Calculated properties

[r2SCAN meta-GGA] Pb₁₆CrZr₁₅O₄₈ (010) surface (#1) (remark: may be polar): surface energy = 1.0 J/m2
[r2SCAN meta-GGA] Zr₅Sn₃B (101̄0) surface (#193): surface energy = 1.4 J/m2